* FE Hf0.5Zr0.5O2(001) (Pca2_1) between Si-terminated CoSi2(001) plates with no voltage across them, 8 cation planes thick, ordered alloy, fluorite-type CoSi2 strained to fit the film, abrupt single-domain model, polarization counted from cubic fluorite, with 1/2 N added for each outermost cation at its top interface, polarized toward the top interface, at the interface that the polarization points away from: r2SCAN+rVV10 (remark: not checked against measurements; the electrode is strained by up to 5.1%) distance from the film's outermost cations to the electrode's first plane 2.83 Å, buckling of the electrode's first plane 0.10 Å, Bader charge of the nearer half of the electrode 3.97 e/nm², mean Bader charge of the film's outermost O -1.50 e, greatest height of the film's O beyond its outermost cations 1.21 Å
* protonolysis reaction SnH(CH3)3(g) + H2(g) → SnH2(CH3)2(g) + CH4(g): PBE0-D3(BJ)//ωB97X-D3(BJ) (remark: the same calculation in ωB97M-V missed its lab check on activation energies) activation enthalpy at 298 K (from separated reactants, singlet path) 253.3 kJ/mol
* 4H-SiC, Be–O defect pair (Be_Si–O_i), 4H polytype, charge -1, spin 1/2, on the quasi-cubic site of Si, about Cs symmetry: PBEsol on HSE06 geometries net spin on all the Be atoms 0.01 electrons, net spin on all the C atoms 0.80 electrons, net spin on all the O atoms 0.09 electrons, net spin on all the Si atoms 0.10 electrons
* Ti(OH)F2–OTi(OH)3 + H3O⁺(aq) (Ti–O acid hydrolysis, TiO2 cluster model), 3 further explicit waters, etchant at 1 mol/L, hydrolysis: PBE0-D3(BJ)/SMD//B3LYP-D4 (remark: this method missed its lab check; the change with temperature is unreliable; the metal has fewer neighbors than in many solids, so may react far more easily than its film; the metal may hold too few waters; ωB97M-V's barriers on metals are below measured ones; forms with a further bridge, which can be much lower, were left out) log10 of the Eyring rate per bond in s⁻¹ (80 °C, 1 mol/L of etchant) 6.4, log10 of the Eyring rate per bond in s⁻¹ (160 °C, 1 mol/L of etchant) 5.9
* Cu diffusion along the coincident-site Rh(111)/SiO2(0001) heterointerface (O-terminated α-quartz SiO2), matched at 13:4 surface cells, rotated by 13.9°, SiO2 strained by -1.5% and -1.5%: r2SCAN meta-GGA (remark: this method missed its lab check; an idealized interface) segregation energy from its most stable site in bulk Rh (negative if bound) -0.55 eV
* β-Ga2O3, Mg–Zn defect pair (MgGa–ZnGa), charge -1, spin 1/2, on the Ga site with 4 O at a mean 1.84 Å and the Ga site with 6 O at a mean 2.00 Å, about C1 symmetry, nucleus: O with 3 Ga at 1.86 to 1.99 Å, 2.53 Å from the atom with the most spin: r2SCAN on HSE06 geometries (remark: in a test radical the isotropic part was over 25% off the all-electron value) isotropic ¹⁷O hyperfine coupling a -34.7 MHz, axial ¹⁷O hyperfine coupling b (A∥ = a + 2b) -25.3 MHz
* ZnO (P63mc) with Ge on 6.25% of the Zn sites (2.6×10²¹ cm⁻³), periodic array of neutral dopants, at the undoped r2SCAN lattice, a competing form, site symmetry 3m: r2SCAN meta-GGA (remark: not checked against measurements) energy relative to the preferred form with site symmetry m 0.39 eV, mean nearest-neighbor distance of Ge 2.135 Å, shortest nearest-neighbor distance of Ge 1.978 Å, longest nearest-neighbor distance of Ge 2.607 Å, displacement of Ge from the lattice site 0.11 Å
* a-InGaZnO (In:Ga:Zn = 1:3:6), Zn atom (bonded to 5 O; 3.63 Å from the defect) at interstitial H (charge -1; as H on metal; nearest metals Zn at 1.7 Å, Ga at 1.7 Å, Zn at 2.5 Å, Zn at 2.9 Å and Zn at 3.1 Å): LAK on r2SCAN geometries (remark: such values missed their lab check; a learned potential made the glass; usually not the lowest form at this charge) quadrupole coupling C_Q of ⁶⁷Zn -21.7 MHz